First-principles data

AgAsIn₂Te₂ in I-4m2, #119 (temperature: 300 K) was studied in r²SCAN+rVV10, where its Λ_median of heat-carrying phonons equals 20 nm, its median velocity of the phonons responsible for heat conduction equals 1.4 km s⁻¹ and its κ-weighted median phonon relaxation time equals 14 ps.